First-principles data

Zr4CoNi (I422), neutral Zr vacancy, 24-atom cell, from the pure elements; r2SCAN; E_form: 2.6 eV
Zr2CoSi (010) (No. 26), 5.3 Å film; HSE06; work function Φ: 4.3 eV
In2ZrF6 (No. 164), point defect Tl_In, 25% Tl; rSCAN; calculated widest gap in the density of states around EF: 3.629 eV; calculated gap between the highest occupied and lowest unoccupied levels: 3.629 eV
ordered AlP0.25As0.75 (No. 6), point defect As_i (q = 0), 32-atom cell; PBEsol (remark: doubtful); net spin magnetisation per cell: 0.397 Bohr magnetons; max. atomic spin moment ms: 0.049 Bohr magnetons
Sc4CN (No. 12); MACE-MPA-0 (machine-learned potential); formation enthalpy: -0.9 eV atom⁻¹
SrCuO2 (Cmcm), (100) surface, 5.4 Å film; r2SCAN; D(E) averaged from about 0.2 eV below to about 0.2 eV above EF: 0.332 states/eV per atom
Y3RhIn2Al3 (No. 189); PBEsol; lowest optical phonon frequency at Γ (imaginary shown as negative): 103.6 cm^-1
φ-AgIn2 (No. 140), point defect Au_Ag, 1 in 8; PBEsol; D(E) averaged from about 0.4 eV below to about 0.4 eV above EF: 0.377 states/eV per atom
Ni2AgIn2 (0001) (No. 164), 10.4 Å film; HSE06 (remark: doubtful: it includes the strain energy of another functional's geometry); E_surf: 1.1 J m-2
HfZrAg (110) (No. 107), 6.8 Å film; HSE06; D(E) averaged from about 0.2 eV below to about 0.2 eV above EF: 1.053 states/eV per atom
ordered In0.5Al0.5As0.125P0.625Sb0.25 (No. 1); mTASK (remark: doubtful); average electron effective mass: 0.32 m0
Ga2STe2 (No. 44), point defect S_i (q = 0), 35-atom cell; M11; calculated widest gap in the density of states around EF: 6.651 eV; calculated gap between the highest occupied and lowest unoccupied levels: 6.651 eV
Sc4N2Te3 (No. 62), point defect Y_Sc (9-fold site), 1 in 16; HSE06; calculated widest gap in the density of states around EF: 1.824 eV; calculated gap between the highest occupied and lowest unoccupied levels: 1.824 eV
1T-PtS2 (P-3m1), Ir substituting for Pt, 1 in 9; r2SCAN+D3(BJ); length of lattice vector a: 3.563 Å; lattice parameter c: 4.896 Å; average distance from the dopant site to its 6 nearest neighbors: 2.365 Å; change in cell volume per atom: -4.415 %
Ba3Y4O9 (No. 146), point defect Au_Y (site 2 of 4), 1 in 8; r2SCAN+D3(BJ)-ATM (remark: doubtful: the cell's symmetry or starting geometry may have kept it from a lower structure); net spin magnetisation per cell: 2 Bohr magnetons; max. atomic spin moment ms: 0.736 Bohr magnetons
TlSbTeO6 (No. 149); r2SCAN; length of lattice vector a: 5.261 Å; lattice parameter c: 6.278 Å; density: 6.066 g/cm^3; average nearest-neighbour interatomic distance: 2.053 Å; shortest interatomic contact: 1.944 Å
Au3InBiSb (No. 38); PET-OMat-S (machine-learned potential); bulk modulus K: 69 GPa
ordered In0.25Ga0.5Al0.25P (No. 1), point defect V_Ga (q = 0) (site 2 of 2), 48-atom cell, from the pure elements; PBEsol (remark: doubtful); E_form: 4.4 eV
PdCu5 (Cmmm), (100) surface, 7.3 Å film; HSE06; work function Φ: 4.5 eV
chalcopyrite ZnSiP2, point defect Rh_Zn, 1 in 8; WC (remark: doubtful: it includes the strain energy of another functional's geometry); substitution energy E_sub: 0.8 eV
AgF (10-10) (No. 194), 5.3 Å film; HSE12 (remark: doubtful: the cell's symmetry or starting geometry may have kept it from a lower structure); VBM depth below vacuum: 7.1 eV
In3Ga4P6As (No. 8), point defect As_Ga (q = 0) (site 4 of 4), 28-atom cell; r2SCAN; calculated widest gap in the density of states around EF: 0.391 eV; calculated gap between the highest occupied and lowest unoccupied levels: 0.391 eV
Mg8LaZn4 (I4/mmm), In substituting for Zn (site 1 of 2), 1 in 16; PBEsol; substitution energy E_sub: -0.1 eV
YScAg4 (No. 2); GAM; D(E) averaged from about 0.4 eV below to about 0.4 eV above EF: 0.510 states/eV per atom